Calculated properties

Task: estimate the r2SCAN+rVV10//rev-vdW-DF2 result for the reaction H$_{2}$* + Br* -> HBr* + H* on molybdenum/silicon-terminated tetragonal MoSi$_{2}$(110) (remark: not checked against measurements).
Answer: reaction energy with each species adsorbed separately 1.48 eV

Q: What does transition-state theory on r2SCAN+rVV10 give for the reaction SiH2Cl2(g) + H* → SiH2Cl* + HCl(g) (exchange with a surface group; the molecule's Cl atom bonds to the surface group's H atom, and the rest of the molecule stays on the surface) at a surface Ga atom on H-covered GaN(0001) (H on three top atoms in four, 1.05 nm² cell) (remark: not checked against measurements; the products lie above the transition state)?
A: The log10 of the rate in s⁻¹ per unoccupied site for gas-phase reactant at 1 Torr crossing the barrier at 700 °C is 0.6, the log10 of the rate in s⁻¹ per unoccupied site for gas-phase reactant at 1 Torr crossing the barrier at 900 °C is 0.9, the log10 of the rate in s⁻¹ per unoccupied site for gas-phase reactant at 1 Torr crossing the barrier at 1100 °C is 1.1, the log10 k (s⁻¹) for barrier crossing starting from an intermediate, 700 °C is 7.1, the log10 k (s⁻¹) for barrier crossing starting from an intermediate, 900 °C is 8.0 and the log10 k (s⁻¹) for barrier crossing starting from an intermediate, 1100 °C is 8.7.

Q: What does LAK on r2SCAN geometries give for P6_3mc AlN with a substitutional Si_Al concentration of 6.7×10²⁰ cm⁻³ (1.39% of Al sites) (periodic array of neutral dopants, at the undoped r2SCAN lattice, site symmetry m, no spin-orbit coupling) (remark: not checked against measurements; another form is close in energy, and other methods may prefer it)?
A: The impurity scattering potential for electrons (rms matrix element times cell volume) at q = 0.42 Å⁻¹ and 0.50 eV from the conduction band edge is 35 eV Å³.

Task: estimate the RPBE on rescaled r2SCAN geometries result for the V_Ti–He complex in titanium monosilicide in Pnma (remark: not checked against measurements).
Answer: log10 of the vacancy concentration per host atom required to trap 50% of the He at 100 °C -37.6, log10 of the vacancy concentration per host atom required to trap 50% of the He at 400 °C -20.8 and log10 of the vacancy concentration per host atom required to trap 50% of the He at 800 °C -13.0

Task: estimate the LAK on r2SCAN geometries result for an H atom (neighbours In at 1.82 Å (which has 4 O), In at 1.97 Å (5 O); nearest O at 2.50 and 2.70 Å) at an O vacancy holding one H (charge -1; as H on metal; the missing O was bonded to 4 In; nearest metals In at 2.0 Å, In at 2.2 Å, In at 2.3 Å, In at 2.4 Å and Zn at 3.3 Å) in amorphous indium zinc oxide with an atomic In:Zn ratio of 5:1 (remark: such values missed their lab check, which had only other elements; a learned potential made the glass; it may ionize in a larger cell; metals trap two of the electrons, and in HSE06 such forms are almost never as stable as charge +1).
Answer: nuclear quadrupole coupling constant C_Q of ²H 0.062 MHz and asymmetry parameter of the nuclear quadrupole interaction 0.16

Q: What does HSE06 on r2SCAN geometries give for an O atom (bonded to 3 In and 1 Zn; 2.76 Å from the defect) at an O vacancy (charge +2; the missing O was bonded to 2 In and 2 Zn; nearest metals In at 2.4 Å, In at 2.7 Å, Zn at 2.7 Å, Zn at 2.7 Å and Zn at 2.7 Å) in amorphous In-Zn oxide (In:Zn = 1:1) (remark: such values missed their lab check; a learned potential made the glass)?
A: The ¹⁷O quadrupolar coupling constant C_Q is -3.92 MHz.

Task: estimate the r2SCAN meta-GGA result for a Zn atom (bonded to 3 O; to 4 O without the defect; 2.58 Å from the defect) at an O vacancy with one H 3.5 Å away (charge -1; as H on metal; the missing O was bonded to 1 In and 3 Zn; the metals nearest to the vacant site are In at 1.6 Å, Zn at 1.9 Å, Zn at 2.6 Å, Zn at 2.6 Å and Zn at 3.0 Å) in amorphous In-Zn oxide (In:Zn = 1:5) (remark: not checked against measurements; a learned potential made the glass; metals trap two of the electrons, and in HSE06 such forms are almost never as stable as charge +1; includes a lasting rearrangement of the glass; without the cell's charged background, about 0.2 eV higher per unit of positive charge; with the core hole its sign may differ).
Answer: initial-state chemical shift of the Zn 1s binding energy from its mean in the defect-free film 0.79 eV and initial-state contribution to the Zn 1s binding energy shift, referenced to the same atom with no defect present 0.88 eV

Task: estimate the transition-state theory on PBEsol with r2SCAN+rVV10's prefactor result for a single Au adatom on Mo(110) under 3% of biaxial tension (remark: not checked against measurements).
Answer: hopping rate per path in the easiest direction at 25 °C 8.1e+07 s⁻¹, hopping rate per path in the easiest direction at 100 °C 5.2e+08 s⁻¹, hopping rate per path in the easiest direction at 250 °C 4.4e+09 s⁻¹ and hopping rate per path in the easiest direction at 400 °C 1.4e+10 s⁻¹

Task: estimate the CCSD(T)//ωB97X-D3(BJ) result for the gas-phase dissociative ionization e⁻ + ZrCl(NMe2) → ZrCl + NMe2⁺ (rearranged) + 2 e⁻ (remark: not checked against measurements; a ground state's spin is unsure).
Answer: E$_{th}$ (thermochemical, 0 K) 9.96 eV

Task: estimate the PBEsol ΔSCF on r2SCAN+rVV10 geometries result for a surface Ti atom (bonded to 5 O, and to O of the adsorbate; 1.3 Å below the adsorbate-free surface's top heavy atom) beside the adsorbed product of the step O-TiI3* + H2O → O-TiI2(OH)* + HI (earlier: TiI4 binds at O-H and loses I as HI) on hydroxylated anatase TiO$_{2}$(001) surface (4.7 terminal OH/nm²) (coverage 0.78 per nm²) (remark: its lab check passed, but had no case like this; the real surface's full reconstruction is left out; the product may have lower forms; less sure, as electrons probably drifted into a level that the hole pulls down; less sure for a transition metal in a compound).
Answer: ΔE$_{B}$(Ti 2p3/2) relative to the substrate line -0.18 eV

Task: estimate the rev-vdW-DF2 result for the reaction Mo(NH3)(CO)6* → Mo(CO)6* + NH3* on Mo/N-terminated β-Mo2N(001) (remark: this method missed its lab check; only an estimate, as no saddle converged).
Answer: intrinsic activation energy of the surface step, from the adsorbed reactant 0.62 eV

Q: What does rev-vdW-DF2 give for subsurface interstitial F under the Si-terminated C49-TiSi2(021) surface (axes a < c < b, the most weakly bound atom of an adsorbed layer of 4.9 F atoms/nm² (4 per cell), with the others left on the surface, most stable site 2.37 to 4.73 Å deep) (remark: the real surface would probably be partly covered by its own adatoms)?
A: The maximal host-lattice displacement u$_{max}$ produced jointly by all F atoms in the cell is 0.78 Å and the E$_{strain}$ of the host lattice (whole cell, due to all F atoms) is 2.72 eV.

Q: What does HSE06 hybrid DFT give for the C–Al complex (CSi–AlSi) in beta-trisilicon tetranitride (in its lowest form at each charge) (remark: the pair may not be bound; not checked against measurements)?
A: The relaxation volume in charge state -2 with the Fermi level at the valence band maximum is 1.3 Å³ and the relaxation volume at charge -2, Fermi level at the bottom of the conduction band is -3.2 Å³.

Q: What does HSE06 hybrid DFT give for a Si vacancy near the interface of nitridated SiO$_{2}$ with the polar faces of 4H-SiC (5.8 Å into the 4H-SiC from interface 1, the Si face, (0001), of 4H-SiC against nitrided SiO2, at a site bonded to 4 C) (remark: one site in one model; this method missed its lab check)?
A: The isotropic C-13 hyperfine coupling of the atom with the largest spin density, charge state -3 is 133.4 MHz.

Task: estimate the r2SCAN with semicore states result for an O atom (bonded to 3 Ga at 1.81 to 2.00 Å) in amorphous Ga$_{2}$O$_{3}$ (defect-free, quenched sample 5) (remark: such values missed their lab check; a learned potential made the glass).
Answer: ¹⁷O quadrupolar coupling constant C_Q 5.28 MHz

Task: estimate the RPBE//r2SCAN+rVV10 result for the reaction Hf* + 4 F* + 2 CH3SH(g) → Hf vacancy + HfF2(SCH3)2(g) + 2 HF(g) at a top Hf atom (originally bonded to 6 F; already out on the surface, 6.3 Å from its lattice site) on F-terminated m-HfO$_{2}$(-111) (18.3 F nm⁻²) (in a rebuilt form of the surface, 1.31 nm² cell) (remark: r2SCAN+rVV10 missed its lab check on which materials etch; the surface has many rebuilt forms, and lower ones may exist; the surface is metastable, as it has a lower form).
Answer: overall reaction energy, normalised to the number of atoms removed 2.89 eV

Task: estimate the rev-vdW-DF2 with HSE06 band edges result for interstitial Ar in rhombohedral YOF in R-3m (with the pure elements as reservoirs) (remark: a lower state may be missing; not checked against measurements).
Answer: defect formation energy E^f for a mid-gap Fermi level 4.42 eV and favoured charge state with the Fermi energy at the middle of the band gap 0.00 e

Task: estimate the LAK on r2SCAN geometries result for an O atom (bonded to 2 Ga and 1 Zn; 2.55 Å from the defect) at an O vacancy (charge 0; the missing O was bonded to 2 Ga and 1 Zn; nearest metals Ga at 1.2 Å, Ga at 1.6 Å, Zn at 2.5 Å, Ga at 3.1 Å and Ga at 3.3 Å) in amorphous gallium zinc oxide with an atomic Ga:Zn ratio of 5:1 (remark: such values missed their lab check; a learned potential made the glass).
Answer: ¹⁷O quadrupolar coupling constant C_Q 4.60 MHz

Q: What does PBE0-D3(BJ)//ωB97X-D3(BJ) give for the gas-phase ion-pair formation e⁻ + LaEt3 → LaEt2⁺ + C2H5⁻ + e⁻ (remark: not checked against measurements)?
A: The E$_{th}$ (thermochemical, 0 K) is 7.62 eV.

Q: What does r2SCAN meta-GGA give for the Si–Al complex (SiHf–AlSi) in zircon-type hafnium(IV) silicate (charge -1, atom: Al with 4 O at 1.74 to 1.78 Å, part of the defect)?
A: The net Bader charge on Al in the ground state is 2.47 e.

Q: What does r2SCAN with semicore states give for an O atom (bonded to 1 In, 1 Ga and 1 Zn at 1.83 to 2.17 Å) in amorphous In-Ga-Zn oxide (In:Ga:Zn = 1:3:6) (defect-free, quenched sample 6) (remark: such values missed their lab check; a learned potential made the glass)?
A: The ¹⁷O quadrupolar coupling constant C_Q is 4.77 MHz.

Task: estimate the RPBE on r2SCAN geometries result for Zr at the Nb position (ZrNb) in niobium disilicide in P6$_{2}$22 (remark: not checked against measurements).
Answer: Zr impurity formation energy, referenced to bulk Zr and bulk Nb 0.12 eV

Q: What does transition-state theory on rev-vdW-DF2 on r2SCAN+rVV10 geometries give for one silicon atom on suspended defect-free monolayer 1H-WS$_{2}$ (remark: not checked against measurements; bonds of the sheet break open; the atom probably desorbs more easily than it passes; assumes that the spin changes freely; rough, by a factor of ten or more; no tunnelling)?
A: The log10 of the rate constant in s⁻¹ for crossing the barrier through the sheet from the landing site at 25 °C is -44.9 and the log10 of the rate constant in s⁻¹ for crossing the barrier through the sheet from the landing site at 400 °C is -13.6.

Q: What does r2SCAN on r2SCAN+rVV10 geometries give for a surface Rh atom (bonded to 9 Rh, and to C of the adsorbate; 0.1 Å above the adsorbate-free surface's top heavy atom) beside intact adsorbed CoCp2 on Rh(111) (clean surface) (coverage 1.01 per nm²) (remark: partly dissociated, with a bond stretched by over 18%; includes a rearrangement of the slab)?
A: The net Bader charge of the rhodium atom in the ground state is 0.07 e and the QTAIM charge of Rh in the presence of the core hole, including the hole's charge is -0.07 e.

Q: What does r2SCAN on r2SCAN+rVV10 geometries give for an N atom (in C2H6N; bonded to 2 C, and to 2 Cu of the surface) of reacted Sn(NMe2)4 (split into C6H18N3Sn (on Cu) and C2H6N (on Cu)) on Cu(111) (clean surface) (coverage 0.67 per nm²) (remark: other products may be lower)?
A: The net Bader charge of the nitrogen atom in the ground state is -1.14 e, the QTAIM charge of N in the presence of the core hole, including the hole's charge is -1.15 e and the adsorbate's uptake of Bader electrons in response to core ionisation (overstates the charge transfer) is 0.63.

Q: What does HSE06 on r2SCAN geometries give for an O atom (bonded to 4 In; 2.26 Å from the defect) at interstitial H (charge -1; as a hydroxyl; nearest metals In at 2.6 Å, In at 2.7 Å, In at 2.7 Å, In at 2.9 Å and In at 2.9 Å) in amorphous In$_{2}$O$_{3}$ (remark: such values missed their lab check; a learned potential made the glass; metals trap two of the electrons, and in HSE06 such forms are almost never as stable as charge +1; includes a lasting rearrangement of the glass; the sign means little, as η is near 1)?
A: The ¹⁷O quadrupolar coupling constant C_Q is -1.97 MHz.

Task: estimate the ωB97M-V/SMD//B3LYP-D4 result for the aqueous oxidation of the Si-Si bond of SiF3-Si(SiH3)2GeH3 (a cluster model of SiGe) by H2O2 (3 further explicit waters, etchant at 1 mol/L, multistep oxidation) (remark: this method missed its lab check; the change with temperature is unreliable).
Answer: ΔG‡(80 °C, largest rise from reactants or any earlier minimum) 70.0 kJ mol⁻¹ and log10 of the Eyring rate constant per bond (s⁻¹) at 80 °C and 1 M etchant 2.5

Q: What does r2SCAN meta-GGA give for Mn at the Si position (MnSi) in sinoite (disilicon dinitride oxide) (net spin 3 μB at charge 0 and 4 μB at charge -1) (remark: such energies were too low in their lab check)?
A: The vertical emission energy for radiative capture of an electron by the defect in charge state 0 is 2.74 eV, the E$_{abs}$ for electron photoemission to the conduction band from q = -1 (vertical) is 4.52 eV, the vertical emission energy for radiative hole capture at charge state -1 is 1.10 eV and the optical ionization energy (vertical) for hole detrapping from charge 0 is 2.89 eV.

Q: What does RPBE//rev-vdW-DF2 give for the reaction Hf(MeCp)2(NH)* → Hf(MeCp)(NH)* + (MeCp)* on Hf/N-terminated HfN(100) (remark: an adsorbate's ring lies on the surface, and has nearly left its metal; the top lies below the separated reactants or products)?
A: The intrinsic activation energy of the surface step, from the adsorbed reactant is -0.08 eV.

Q: What does ωB97M-V//r2SCAN+rVV10 give for the reaction O-SiMe3* + Ta(NMe2)5 → O-Ta(NMe2)4* + SiMe3(NMe2) (inhibitor's displacement; following O-H* + SiMe3(NMe2) → O-SiMe3* + HNMe2; the grafted Si is bonded to one O of the surface) on SiO$_{2}$(101) surface (α-cristobalite) bearing 4.9 OH/nm² as single silanols (1.63 nm² cell) (remark: not checked against measurements)?
A: The precursor-state adsorption energy before reaction (negative = bound) is -1.05 eV, the reaction energy after desorption of the gaseous product, relative to the separated reactants is -0.34 eV, the ΔE$_{rxn}$ from the separated reactants to the separated products, at the most favourable site found is -0.45 eV, the energy change from separated reactants to products still adsorbed on the surface is -0.83 eV and the desorption energy of the gaseous product is 0.49 eV.

Task: estimate the HISS result for a regular Si atom (as a self-trapping site) near the interface of amorphous SiO2 on amorphous InGaZnO4 (model 2) (6.1 Å into the amorphous SiO2 from interface 2, at a site bonded to 4 O, Fermi level at the VBM of amorphous InGaZnO4) (remark: one site in one model; not checked against measurements).
Answer: energy to form charge state 0 from the neutral as-built site 0.00 eV

Task: estimate the r2SCAN+rVV10 result for the ligand transfer F* + Si(CH3)4 → CH3* + SiF(CH3)3, which hands CH3 to a top Ga atom (originally bonded to 5 F) on amorphous GaF3 (1.39 nm² cell) (remark: one site of one small amorphous model; the product has a lower form).
Answer: new carbon–gallium bond length in the product 1.94 Å